DFT (LDA) gives epsilon-iron monosilicide (4 GPa) a lowest optical phonon frequency at Γ (imaginary shown as negative) of 218.3 cm-1.
DFT-HSE06 predicts that monoclinic TiMo3W2PtIr (space group Pm) has a calculated energy gap of 0.0 eV.
DFT (LDA) gives monoclinic PtSn3S6Se2 (space group C2) (remark: doubtful: it includes the strain energy of another functional's geometry) a ΔH_f of -0.5 eV/atom.
SevenNet-l3i5 (machine-learned potential) gives orthorhombic SrCuSe2 (space group Cmcm) (-1.2% isotropic strain within the (001) plane) a volume per atom of 26 Å³ per atom.